r2SCAN on HSE06 geometries run on rutile titanium dioxide, magnesium–fluorine complex (Mg_Ti–F_O), charge 0, spin 1/2, about C1 symmetry, nucleus: Ti with 5 O at 1.81 to 2.06 Å and 1 F at 2.09 Å, 2.06 Å from the atom with the most spin (remark: this charge is never the stable one) finished: CQ(⁴⁷Ti) = 20.0 MHz, atomic spin population (Voronoi partitioning) = -0.024 electrons